According to r²SCAN, orthorhombic Br₇In₃Pb₂ (space group Cmc2₁, no. 36) has a calculated bandgap of 2.49 eV.
At the r2SCAN+rVV10 level, the (101) surface plane of orthorhombic In₂Pt₂Sc (space group Pmmn, no. 59) shows a work function Φ of 4.27 eV.
At the r²SCAN level, silver subfluoride (Ag2F) (space group P-3m1) shows a compression modulus of 96 GPa.
At the HSE level, orthorhombic O₄SnV (space group Cmmm, no. 65) (remark: without scattering by spins) shows a HSE06 lattice thermal conductivity in the a direction at 300 K from the phonon BTE of 18.37 W/m-K, a lattice thermal conductivity κb at 300 K from HSE06 BTE calculations of 12.94 W/m-K, a lattice thermal conductivity along the c axis at 300 K (BTE, HSE06) of 24.07 W/m-K, a directionally averaged lattice thermal conductivity κL of the isotopically pure crystal at 300 K from the HSE06 phonon BTE of 18.74 W/m-K and a lattice contribution to the thermal conductivity at 300 K, maximum over all directions (Boltzmann transport, HSE06) of 24.07 W/m-K.